Calculated properties

1. Sc2Si (Pnma): PBEsol, quasi-harmonic to first order (remark: relaxed again to an a axis 16% shorter than its try's) mean linear thermal expansion at 300 K by PBEsol 10.4 10⁻⁶/K, mean linear thermal expansion from 300 to 1000 K by PBEsol 11.2 10⁻⁶/K, mean Grüneisen parameter at 300 K by PBEsol 1.26, thermal pressure coefficient at 300 K by PBEsol 2.54 MPa/K
2. tetragonal WAl2O6 (P4_2/mnm), temperature: 300, grain: 20, mass of: Al, mass: 114.8: Boltzmann equation in the hybrid HSE06, with Al's mass set to 114.8 share of the lattice thermal conductivity that is tunnelling between modes at 300 K by the Boltzmann equation in HSE06, with one element's mass changed 5.04 %, share of the heat-carrying phonons' scattering that is by four-phonon collisions at 300 K by the Boltzmann equation in HSE06, with one element's mass changed 4.5 %, free path beyond which half of the heat is carried at 300 K by the Boltzmann equation in HSE06, with one element's mass changed 33.5 nm, lattice thermal conductivity along a at 300 K by the Boltzmann equation in HSE06, with one element's mass changed 12.92 W/(m K), lattice thermal conductivity along b at 300 K by the Boltzmann equation in HSE06, with one element's mass changed 12.92 W/(m K), lattice thermal conductivity along c at 300 K by the Boltzmann equation in HSE06, with one element's mass changed 12.10 W/(m K)
3. monoclinic HgCu2GeTe2Se2 (C2): r²SCAN (remark: without scattering by electrons) lattice thermal conductivity in its best direction at 300 K by the Boltzmann equation in r2SCAN 2.01 W/(m K), mean lattice thermal conductivity with one isotope of each element at 300 K by the Boltzmann equation in r2SCAN 1.89 W/(m K), lattice thermal conductivity along a at 300 K by the Boltzmann equation in r2SCAN 1.84 W/(m K), lattice thermal conductivity along b at 300 K by the Boltzmann equation in r2SCAN 2.01 W/(m K), lattice thermal conductivity along c at 300 K by the Boltzmann equation in r2SCAN 1.96 W/(m K)
4. tetragonal Be4CdTe5 (I-4m2): HSE06 with spin-orbit coupling, on the junction's k-mesh calculated band gap of the junction's crystal, with spin-orbit coupling 2.21 eV
5. tetragonal AgGdTe2 (P-42_1m), temperature: 300: Boltzmann equation in r2SCAN (remark: without scattering by spins) mean lattice thermal conductivity in r2SCAN at 300 K 0.98 W/(m K), lattice thermal conductivity in its worst direction at 300 K by the Boltzmann equation in r2SCAN 0.98 W/(m K), ratio of the best direction's lattice thermal conductivity to the worst's at 300 K by the Boltzmann equation in r2SCAN 1.00
6. tetragonal Ru2MgSc3 (P4/mmm), (0 0 1) surface: r²SCAN surface energy 0.82 J/m2
7. trigonal Ti2PbO6 (P-31m): B3LYP net magnetic moment 0.00 μB/atom
8. wurtzite ZnSe (P63mc): HSE lattice thermal conductivity in its best direction at 300 K by the Boltzmann equation in HSE06 17.11 W/(m K)
9. InV2O6 (C2/m), (11-2) surface: r²SCAN (remark: may be polar) surface energy 0.89 J/m2
10. HfCuAu (P4/nmm): r²SCAN largest atomic moment 0.09 μB, magnetisation 0.05 T, size of the spin polarisation at Fermi level 19 %, lead of parallel spins over the best other order 5 meV per magnetic atom
11. cubic PdVTi2 (Fm-3m): r²SCAN net magnetic moment 0.30 μB/atom
12. KTlS3 (Cmc21): r2SCAN+rVV10 shear modulus 10.7 GPa, Young's modulus 27.8 GPa
13. rhombohedral CaNiC2O6 (R-3): r2SCAN+U free path beyond which half of the heat is carried at 300 K by the Boltzmann equation in r2SCAN+U 25.6 nm, share of the heat-carrying phonons' scattering that is by four-phonon collisions at 300 K by the Boltzmann equation in r2SCAN+U 10.0 %
14. monoclinic Ga2SrAs2 (P2/m): r2SCAN+rVV10 with the gap of HSE06, with independent particles highest principal long-wave refractive index 3.40, energy of the single oscillator that stands for its dispersion 3.1 eV
15. orthorhombic Th2Cs2S5 (Cmce): r2SCAN+rVV10 static dielectric constant 16.9
16. orthorhombic PdNa2S2 (Cmc2_1): HSE06+D3 (remark: with a line 99% as strong at 359 cm⁻¹) frequency of the strongest Raman line in HSE06 309 cm⁻¹
17. monoclinic Gd2NaTe3 (C2/m): r²SCAN bulk modulus 43 GPa
18. orthorhombic Ag2SiTe2S (Cmc2_1): r2SCAN+rVV10 density-of-states mass of the electrons 0.21 mₑ, density-of-states mass of the holes 1.35 mₑ, electrons' least distance to the next band, among the states near their edge 0.38 eV, electron mass in the lightest direction 0.12 mₑ, electron mass in the heaviest direction 0.32 mₑ, distance from the electrons' edge to the other spin's 0.00 eV
19. monoclinic MnCaB2O5 (P2_1/c): r2SCAN+U bulk modulus 105 GPa
20. CdIn2Po4 (I-4): r2SCAN+rVV10 calculated least direct gap 0.35 eV
21. triclinic Cu5O10As2 (P-1), temperature: 300, grain: 20, mass of: As, mass: 50.9: Boltzmann equation in r2SCAN+U, with As's mass set to 50.9 mean width of the phonons, as a share of their frequency, at 300 K by the Boltzmann equation in r2SCAN+U, with one element's mass changed 3.95 %, share of the lattice thermal conductivity that is tunnelling between modes at 300 K by the Boltzmann equation in r2SCAN+U, with one element's mass changed 17.30 %, share of the heat-carrying phonons' scattering that is by four-phonon collisions at 300 K by the Boltzmann equation in r2SCAN+U, with one element's mass changed 21.8 %, free path beyond which half of the heat is carried at 300 K by the Boltzmann equation in r2SCAN+U, with one element's mass changed 27.6 nm
22. orthorhombic ScCuBaTe3 (Cmcm): r²SCAN shear modulus 24 GPa, Young's modulus 59 GPa
23. monoclinic Zr2RaO5 (C2/m), (1 1 0) surface: r²SCAN surface energy 1.06 J/m2
24. cation-ordered wurtzite WZn3N4: the Bethe-Salpeter equation for an X-ray absorption spectrum (on r2SCAN's bands) cross-section at the first peak of the N K edge by the Bethe-Salpeter equation 1.92 Mb
25. Ba2TaNb4O9 (P4/mmm), (100) surface: r²SCAN surface energy 1.33 J/m2
26. cubic Cu4MgNd (F-43m): r²SCAN shear modulus 40 GPa, Young's modulus 106 GPa
27. rhombohedral TiHf3N4 (R-3m): r²SCAN bulk modulus 277 GPa
28. chalcopyrite silver selenogallate: r2SCAN with independent particles and HSE06's gap spread of the onset of absorption between polarisations 0.25 eV, electronic permittivity by independent particles 7.15; vs expt.: electronic permittivity 6.8 (chalcopyrite)
29. tetragonal AlZn2AgTe4 (I-42m), (1 0 1) surface: r²SCAN surface energy 0.37 J/m2
30. tetragonal Rh4Ni2Hf2B (I4/mmm): r²SCAN shear modulus 95 GPa, Young's modulus 250 GPa
31. Sr5Al5Sn (P-6m2), (11-20) surface: r²SCAN work function 3.11 eV
32. tetragonal Zn5Te4Se (I-4): r2SCAN+rVV10 bulk modulus 55 GPa